First-principles data

r2SCAN+rVV10 run on (101) facet of anatase TiO2, fluorinated with 10.3 F per nm², top Ti atom (originally bonded to 4 O and 2 F) carrying 4 HCOO (the surface has 4 F fewer), 1.16 nm^2 surface supercell finished: Bader charge of the Ti atom = 2.34 e, total Bader charge of the ligands = -2.37 e, outward displacement of the Ti atom = 1.73 Å, length of the Ti atom's shortest bond to the surface = 1.82 Å, number of the Ti atom's remaining bonds to the surface = 1
r2SCAN+rVV10 run on BiSbTe3 (P2/m), Ti(Bi) center, chemically ordered alloy finished: Bader charge of the Ti atom (defect charge +1) = 1.53 e, Bader charge of the Ti atom (defect charge 0) = 1.43 e